According to HSE06 on r2SCAN geometries, a Ga atom (neighbours O at 1.87, 1.93 and 1.96 Å; nearest metal Ga at 3.16 Å; 1.71 Å from the defect) with the most spin in its sphere at an O vacancy (charge +1; the missing O was bonded to 3 Ga; nearest metals Ga at 1.7 Å, Ga at 2.5 Å, Ga at 2.6 Å, Ga at 3.6 Å and Ga at 3.6 Å) in am-Ga2O3 (remark: not checked against measurements; a learned potential made the glass; this method's Ga and In couplings were 30 to 70% too small in two measured radicals; the isotropic part lacks core polarization; this form is never the stable one in HSE06) has a ⁶⁹Ga Fermi-contact hyperfine constant of 4494 MHz, a smallest-magnitude principal value of the ⁶⁹Ga hyperfine tensor of 4416 MHz, a ⁶⁹Ga hyperfine tensor eigenvalue of second-largest magnitude of 4417 MHz and a ⁶⁹Ga hyperfine coupling Azz (largest-magnitude principal value) of 4650 MHz.